formula	symmetry	system	theory	remark	result
Cl6Cs2PbSr	Fm-3m	-	DFT (PBEsol)	without LO-TO splitting	ω_max(Γ) 268 cm^-1
AlGeO3	P-31m	-	vdW-DF-cx	doubtful: it includes the strain energy of another functional's geometry	enthalpy of formation -2.45 eV atom⁻¹
CaGaSiSr	Amm2	-	DFT (PBEsol)	-	vL (polycrystal) 4.854 km/s; shear sound speed (polycrystalline) 2.936 km/s; elastic Debye temperature θD 324.3 K
LiO6ScSn2	R3	[0001] axis strained uniaxially by +2.4%	DFT (PBEsol)	-	frequency of the lowest Γ-point optical mode (negative values denote imaginary frequencies) 155.9 cm^-1